Carbon on the aluminum site adjacent to magnesium on the aluminum site in alpha-aluminum oxide (R3̄c) (minimum-energy configuration at every charge state) was studied in r2SCAN (remark: not checked against measurements), where its relaxation volume (charge +1, Fermi level at the valence band top) equals 6.6 Å³ and its relaxation volume (charge +1, Fermi level at the conduction band bottom) equals 14.6 Å³.
Within r2SCAN, O on C's site next to Sc on Si's site in 4H-SiC (P63mc) (in its lowest form at each charge) (remark: not checked against measurements) is found to have a relaxation volume (charge +1, Fermi level at the valence band top) of 6.3 Å³, a relaxation volume (charge +1, Fermi level at the conduction band bottom) of 6.7 Å³, a slope of the formation energy with tensile biaxial strain in the (001) plane (charge +1, Fermi level at the valence band top) of -262 meV/%, a slope of the formation energy with tensile strain under uniaxial stress along [100] (charge +1, Fermi level at the valence band top, minimum over orientations) of -123 meV/% and a slope of the formation energy with tensile strain under uniaxial stress along [100] (charge +1, Fermi level at the valence band top, maximum over orientations) of -67 meV/%.
Within r2SCAN, N on O's site next to Sc on Hf's site in HfZrO4 (Pc) (an ordered alloy, in its lowest form at each charge) (remark: not checked against measurements) is found to have a relaxation volume (charge +2, Fermi level at the valence band top) of 4.1 Å³, a relaxation volume (charge +2, Fermi level at the conduction band bottom) of 8.2 Å³, a slope of the formation energy with tensile biaxial strain in the (001) plane (charge +2, Fermi level at the valence band top) of -81 meV/% and a slope of the formation energy with tensile strain under uniaxial stress along [100] (charge +2, Fermi level at the valence band top) of -3 meV/%.
Manganese on the gallium site adjacent to zinc on the gallium site in wurtzite gallium nitride (P6₃mc) (minimum-energy configuration at every charge state) was studied in DD-r2SCAN (remark: not checked against measurements), where its relaxation volume (charge -1, Fermi level at the valence band top) equals 3.5 Å³, its relaxation volume (charge -1, Fermi level at the conduction band bottom) equals -2.5 Å³, its slope of the formation energy with tensile biaxial strain in the (001) plane (charge -1, Fermi level at the valence band top) equals -81 meV/%, its slope of the formation energy with tensile strain under uniaxial stress along [100] (charge -1, Fermi level at the valence band top, minimum over orientations) equals -42 meV/% and its slope of the formation energy with tensile strain under uniaxial stress along [100] (charge -1, Fermi level at the valence band top, maximum over orientations) equals -20 meV/%.
Aluminum on the tin site adjacent to niobium on the tin site in cassiterite (tin dioxide) (minimum-energy configuration at every charge state) was studied in HSE06 (remark: not checked against measurements), where its relaxation volume (charge 0) equals -10.0 Å³, its slope of the formation energy with tensile biaxial strain in the (001) plane (charge 0) equals 105 meV/% and its slope of the formation energy with tensile strain under uniaxial stress along [100] (charge 0) equals 22 meV/%.
Within PBEsol, interstitial K in zinc-blende GaAs (F-43m) (in the lowest form on its migration path) (remark: the same calculation in r2SCAN missed its lab check) is found to have a relaxation volume (charge +1, Fermi level at the valence band top) of 29.8 Å³ and a relaxation volume (charge +1, Fermi level at the conduction band bottom) of 46.9 Å³.
Scandium on the zirconium site adjacent to tantalum on the zirconium site in monoclinic zirconium dioxide (P2₁/c) (minimum-energy configuration at every charge state) was studied in HSEsol (remark: not checked against measurements), where its relaxation volume (charge -1, Fermi level at the valence band top) equals -0.7 Å³ and its relaxation volume (charge -1, Fermi level at the conduction band bottom) equals -1.8 Å³.
Within PBEsol, zinc on the beryllium site adjacent to a beryllium vacancy defect in wurtzite beryllium oxide (in the most stable geometry along its diffusion pathway) (remark: a rival form or path lies close; not checked against measurements) is found to have a relaxation volume (charge -2, Fermi level at the valence band top) of 13.3 Å³ and a relaxation volume (charge -2, Fermi level at the conduction band bottom) of -2.1 Å³.
Within DD-r2SCAN, tellurium on the arsenic site in B3 aluminum arsenide (minimum-energy configuration at every charge state) (remark: not checked against measurements) is found to have a relaxation volume (charge +1, Fermi level at the valence band top) of 11.3 Å³, a relaxation volume (charge +1, Fermi level at the conduction band bottom) of 8.4 Å³, a slope of the formation energy with tensile biaxial strain in the (001) plane (charge +1, Fermi level at the valence band top) of -58 meV/% and a slope of the formation energy with tensile strain under uniaxial stress along [110] (charge +1, Fermi level at the valence band top) of -28 meV/%.
N trapped at a vacancy of Al in Ti2AlC (P63/mmc) (N next to 2 Al and 2 Ti) was studied in r2SCAN (remark: rough, from a coarse k-mesh), where its relaxation volume equals -2.9 Å³.
Within HSE06, aluminum on the silicon site adjacent to fluorine on the oxygen site in hafnon (hafnium silicate) (minimum-energy configuration at every charge state) (remark: not checked against measurements) is found to have a relaxation volume (charge 0) of 4.3 Å³, a slope of the formation energy with tensile biaxial strain in the (001) plane (charge 0) of -31 meV/%, a slope of the formation energy with tensile strain under uniaxial stress along [100] (charge 0, minimum over orientations) of -43 meV/% and a slope of the formation energy with tensile strain under uniaxial stress along [100] (charge 0, maximum over orientations) of 14 meV/%.
Within HSE06, Si on In's site next to Zn on In's site in bixbyite In2O3 (Ia-3) (in its lowest form at each charge) (remark: not checked against measurements) is found to have a relaxation volume (charge 0) of -11.2 Å³, a slope of the formation energy with tensile biaxial strain in the (001) plane (charge 0, minimum over orientations) of 45 meV/%, a slope of the formation energy with tensile biaxial strain in the (001) plane (charge 0, maximum over orientations) of 179 meV/%, a slope of the formation energy with tensile strain under uniaxial stress along [110] (charge 0, minimum over orientations) of -1 meV/% and a slope of the formation energy with tensile strain under uniaxial stress along [110] (charge 0, maximum over orientations) of 72 meV/%.
Within DD-r2SCAN, a gallium antisite on the phosphorus site in zinc-blende gallium phosphide (minimum-energy configuration at every charge state) (remark: the spin is unsure; not checked against measurements) is found to have a relaxation volume (charge 0) of 8.2 Å³, a slope of the formation energy with tensile biaxial strain in the (001) plane (charge 0, minimum over orientations) of -81 meV/%, a slope of the formation energy with tensile biaxial strain in the (001) plane (charge 0, maximum over orientations) of -39 meV/%, a slope of the formation energy with tensile strain under uniaxial stress along [110] (charge 0, minimum over orientations) of -72 meV/% and a slope of the formation energy with tensile strain under uniaxial stress along [110] (charge 0, maximum over orientations) of -7 meV/%.
Within r2SCAN, an oxygen interstitial defect adjacent to an yttrium vacancy defect in cubic Al₂Y (Fd3̄m) is found to have a relaxation volume (192-site supercell) of 0.5 Å³, a distance from the defect atom to the nearest Al atom of 1.85 Å, a distance from the O defect atom to the center of the vacant site of 1.97 Å and a Bader charge of the O defect atom of -1.72 e.
Within r2SCAN, the V_Ni–S complex in trigonal Ni₂Al₃ (P3̄m1) (S at a site neighboring 7 Al) (remark: rough, from a coarse k-mesh) is found to have a relaxation volume of 9.6 Å³.
Nitrogen on the oxygen site adjacent to nitrogen on the oxygen site in low quartz (silica) (minimum-energy configuration at every charge state) was studied in r2SCAN (remark: depends on the cell's size; not checked against measurements), where its relaxation volume (charge +1, Fermi level at the valence band top) equals -25.4 Å³ and its relaxation volume (charge +1, Fermi level at the conduction band bottom) equals -10.5 Å³.